LiCa2InO4 [P2/m] by r2SCAN shifted to the HSE06 gap -> lowest photon energy with direct absorption coefficient α_dir ≥ 1 μm⁻¹ 4.39 eV, theoretical absorption edge offset above Eg 0.07 eV, lowest photon energy with direct absorption coefficient α_dir ≥ 10 μm⁻¹ 5.42 eV, α_direct at λ = 589 nm 0.00 per μm, ideal solar cell efficiency for a 0.5 μm thick absorber with direct absorption only 0.0 %
V4MnCoO12 [P1] by r2SCAN+U shifted to the HSE06 gap -> lowest photon energy with direct absorption coefficient α_dir ≥ 1 μm⁻¹ 2.80 eV, theoretical absorption edge offset above Eg 0.04 eV, lowest photon energy with direct absorption coefficient α_dir ≥ 10 μm⁻¹ 3.04 eV, α_direct at λ = 589 nm 0.00 per μm, ideal solar cell efficiency for a 0.5 μm thick absorber with direct absorption only 6.8 %
PbSr3F8 [I4/mmm] by r2SCAN shifted to the HSE06 gap+SOC -> lowest photon energy with direct absorption coefficient α_dir ≥ 1 μm⁻¹ 6.37 eV, theoretical absorption edge offset above Eg 0.18 eV, lowest photon energy with direct absorption coefficient α_dir ≥ 10 μm⁻¹ 6.37 eV, α_direct at λ = 589 nm 0.00 per μm, ideal solar cell efficiency for a 0.5 μm thick absorber with direct absorption only 0.0 %
Zn8Y2Ba2O13 [Cm] by r2SCAN shifted to the HSE06 gap -> lowest photon energy with direct absorption coefficient α_dir ≥ 1 μm⁻¹ 3.31 eV, theoretical absorption edge offset above Eg 0.10 eV, lowest photon energy with direct absorption coefficient α_dir ≥ 10 μm⁻¹ 4.76 eV, α_direct at λ = 589 nm 0.00 per μm, ideal solar cell efficiency for a 0.5 μm thick absorber with direct absorption only 2.2 %
Zr5CaBa4O15 [P4/m] by r2SCAN shifted to the HSE06 gap -> lowest photon energy with direct absorption coefficient α_dir ≥ 1 μm⁻¹ 5.08 eV, theoretical absorption edge offset above Eg 0.36 eV, lowest photon energy with direct absorption coefficient α_dir ≥ 10 μm⁻¹ 5.63 eV, α_direct at λ = 589 nm 0.00 per μm, ideal solar cell efficiency for a 0.5 μm thick absorber with direct absorption only 0.0 %
C9H10N4O [P-1] by r2SCAN+rVV10 shifted to the HSE06 gap -> lowest photon energy with direct absorption coefficient α_dir ≥ 1 μm⁻¹ 4.56 eV, theoretical absorption edge offset above Eg 0.08 eV, lowest photon energy with direct absorption coefficient α_dir ≥ 10 μm⁻¹ 4.63 eV, α_direct at λ = 589 nm 0.00 per μm, ideal solar cell efficiency for a 0.5 μm thick absorber with direct absorption only 0.0 %
gamma-lithium beryllium silicate by r2SCAN shifted to the HSE06 gap -> lowest photon energy with direct absorption coefficient α_dir ≥ 1 μm⁻¹ 8.43 eV, theoretical absorption edge offset above Eg 0.74 eV, lowest photon energy with direct absorption coefficient α_dir ≥ 10 μm⁻¹ 8.86 eV, α_direct at λ = 589 nm 0.00 per μm, ideal solar cell efficiency for a 0.5 μm thick absorber with direct absorption only 0.0 %
ZnAg2KF5 [Immm] by r2SCAN shifted to the HSE06 gap -> lowest photon energy with direct absorption coefficient α_dir ≥ 1 μm⁻¹ 4.42 eV, theoretical absorption edge offset above Eg 1.02 eV, lowest photon energy with direct absorption coefficient α_dir ≥ 10 μm⁻¹ 6.26 eV, α_direct at λ = 589 nm 0.00 per μm, ideal solar cell efficiency for a 0.5 μm thick absorber with direct absorption only 0.0 %
Ag3N5O6 [Cmc2_1] by r2SCAN shifted to the HSE06 gap -> lowest photon energy with direct absorption coefficient α_dir ≥ 1 μm⁻¹ 3.65 eV, theoretical absorption edge offset above Eg 0.08 eV, lowest photon energy with direct absorption coefficient α_dir ≥ 10 μm⁻¹ 4.17 eV, α_direct at λ = 589 nm 0.00 per μm, ideal solar cell efficiency for a 0.5 μm thick absorber with direct absorption only 0.8 %
Mn2P2S7 [C2] by r2SCAN shifted to the HSE06 gap -> lowest photon energy with direct absorption coefficient α_dir ≥ 1 μm⁻¹ 3.24 eV, theoretical absorption edge offset above Eg 0.29 eV, lowest photon energy with direct absorption coefficient α_dir ≥ 10 μm⁻¹ 3.75 eV, α_direct at λ = 589 nm 0.00 per μm, ideal solar cell efficiency for a 0.5 μm thick absorber with direct absorption only 2.2 %
α-copper(II) orthoarsenate [P2_1/c] by r2SCAN shifted to the HSE06 gap -> lowest photon energy with direct absorption coefficient α_dir ≥ 1 μm⁻¹ 3.92 eV, theoretical absorption edge offset above Eg 0.13 eV, lowest photon energy with direct absorption coefficient α_dir ≥ 10 μm⁻¹ 3.97 eV, α_direct at λ = 589 nm 0.00 per μm, ideal solar cell efficiency for a 0.5 μm thick absorber with direct absorption only 0.1 %
Ba2H3Cl [P-3m1] by r2SCAN shifted to the HSE06 gap -> lowest photon energy with direct absorption coefficient α_dir ≥ 1 μm⁻¹ 3.57 eV, theoretical absorption edge offset above Eg 0.54 eV, lowest photon energy with direct absorption coefficient α_dir ≥ 10 μm⁻¹ 3.88 eV, α_direct at λ = 589 nm 0.00 per μm, ideal solar cell efficiency for a 0.5 μm thick absorber with direct absorption only 0.9 %
Al3LiCs2F12 [R-3m] by r2SCAN shifted to the HSE06 gap -> lowest photon energy with direct absorption coefficient α_dir ≥ 1 μm⁻¹ 9.74 eV, theoretical absorption edge offset above Eg 0.12 eV, lowest photon energy with direct absorption coefficient α_dir ≥ 10 μm⁻¹ 10.82 eV, α_direct at λ = 589 nm 0.00 per μm, ideal solar cell efficiency for a 0.5 μm thick absorber with direct absorption only 0.0 %
Cu2CdB2O6 [P21/c] by r2SCAN shifted to the HSE06 gap -> lowest photon energy with direct absorption coefficient α_dir ≥ 1 μm⁻¹ 3.64 eV, theoretical absorption edge offset above Eg 0.01 eV, lowest photon energy with direct absorption coefficient α_dir ≥ 10 μm⁻¹ 3.69 eV, α_direct at λ = 589 nm 0.00 per μm, ideal solar cell efficiency for a 0.5 μm thick absorber with direct absorption only 0.7 %
CdTlRbBr4 [P2_1/m] by r2SCAN+rVV10 shifted to the HSE06 gap -> lowest photon energy with direct absorption coefficient α_dir ≥ 1 μm⁻¹ 4.64 eV, theoretical absorption edge offset above Eg 0.20 eV, lowest photon energy with direct absorption coefficient α_dir ≥ 10 μm⁻¹ 4.85 eV, α_direct at λ = 589 nm 0.00 per μm, ideal solar cell efficiency for a 0.5 μm thick absorber with direct absorption only 0.0 %
SrTlIO6 [P-31c] by r2SCAN shifted to the HSE06 gap -> lowest photon energy with direct absorption coefficient α_dir ≥ 1 μm⁻¹ 4.01 eV, theoretical absorption edge offset above Eg 0.74 eV, lowest photon energy with direct absorption coefficient α_dir ≥ 10 μm⁻¹ 4.67 eV, α_direct at λ = 589 nm 0.00 per μm, ideal solar cell efficiency for a 0.5 μm thick absorber with direct absorption only 0.5 %